With DFT-PBE, we obtain for Cs4BiTaF12 (space group P-3m1) (-2% uniaxial deformation along [1-100]) a unit-cell edge length a of 6.628 Å, a unit-cell parameter c of 10.98 Å, a crystal density of 4.513 g/cm³, an average nearest-neighbor distance of 2.298 Å, a minimum first-shell distance around Cs of 2.846 Å and a d_max from Cs to its first coordination shell of 3.380 Å.
Calculations on HfZrVN3 (space group P3m1) (biaxial ε∥ = -2.4%, (0001) plane) with DFT-r2SCAN (remark: doubtful) yield a unit-cell edge length a of 3.079 Å, a unit-cell parameter c of 7.676 Å, a crystal density of 9.553 g/cm³, an average nearest-neighbor distance of 2.160 Å, a minimum first-shell distance around Zr of 2.231 Å and a d_max from Zr to its first coordination shell of 2.284 Å.
Calculations on CrMnSi2 (space group P21) (+3% uniaxial strain along [010]) with DFT-PBE yield a unit-cell edge length a of 4.545 Å, a lattice constant b of 4.681 Å, a unit-cell parameter c of 4.553 Å, a crystal density of 5.592 g/cm³, an average nearest-neighbor distance of 2.319 Å and a minimum first-shell distance around Mn of 2.297 Å.
With DFT-PBE, we obtain for PrCoB3C (space group Pbam) a unit-cell edge length a of 5.832 Å, a lattice constant b of 11.31 Å and a unit-cell parameter c of 3.708 Å.
Calculations on TiVO4 (space group I-4m2) with DFT-PBEsol yield a unit-cell edge length a of 3.744 Å, a unit-cell parameter c of 9.374 Å, a crystal density of 4.114 g/cm³ and an average nearest-neighbor distance of 1.910 Å.
Calculations on Sn2SSe (space group R-3m) with DFT-PBE yield a unit-cell edge length a of 4.211 Å, a unit-cell parameter c of 20.61 Å, a crystal density of 5.483 g/cm³, an average nearest-neighbor distance of 2.957 Å, a minimum first-shell distance around Se of 3.018 Å and a d_max from Se to its first coordination shell of 3.018 Å.
Calculations on Ge3Si3N8 (space group C2) (+4.5% biaxial strain in the (100) plane) with DFT-PBEsol yield a unit-cell edge length a of 9.363 Å, a lattice constant b of 6.939 Å, a unit-cell parameter c of 6.875 Å, a crystal density of 4.535 g/cm³, an average nearest-neighbor distance of 1.787 Å and a minimum first-shell distance around Ge of 1.859 Å.
Calculations on zirconium titanate (ZrTiO4) (space group P2_1/m) (biaxial ε∥ = +1.5%, (100) plane) with DFT-PBE yield a unit-cell edge length a of 5.356 Å, a lattice constant b of 3.512 Å, a unit-cell parameter c of 7.525 Å, a crystal density of 4.915 g/cm³, an average nearest-neighbor distance of 1.982 Å and a minimum first-shell distance around O of 1.944 Å. As measured, unstrained ZrTiO4 (orthorhombic, Pbcn) has a density of 5.15 g/cm³ (theoretical density from unit cell).
With DFT-PBEsol, we obtain for TiRu3O8 (space group P2/m) a unit-cell edge length a of 4.525 Å, a lattice constant b of 3.051 Å, a unit-cell parameter c of 8.990 Å, a crystal density of 6.409 g/cm³, an average nearest-neighbor distance of 1.942 Å and a conventional unit-cell parameter β of 90.01 degrees.
With DFT-PBE, we obtain for In3GaAl2N6 (space group Cm) (biaxial ε∥ = -1%, (100) plane) a unit-cell edge length a of 12.47 Å, a lattice constant b of 3.314 Å, a unit-cell parameter c of 7.948 Å, a crystal density of 5.776 g/cm³, an average nearest-neighbor distance of 1.991 Å and a minimum first-shell distance around Al of 1.883 Å.
Calculations on FeCoNi (space group Imm2) (+0.5% uniaxial deformation along [010]) with DFT-PBEsol yield a unit-cell edge length a of 2.439 Å, a lattice constant b of 3.533 Å, a unit-cell parameter c of 7.444 Å, a crystal density of 8.981 g/cm³, an average nearest-neighbor distance of 2.439 Å and a minimum first-shell distance around Fe of 2.439 Å.
With PBE+D3(BJ), we obtain for WMoTe4 (space group P2_1/m) (+1.2% uniaxial deformation along [100]) a unit-cell edge length a of 6.373 Å, a lattice constant b of 3.459 Å, a unit-cell parameter c of 13.30 Å, a crystal density of 8.979 g/cm³, an average nearest-neighbor distance of 2.731 Å and a minimum first-shell distance around Te of 2.694 Å.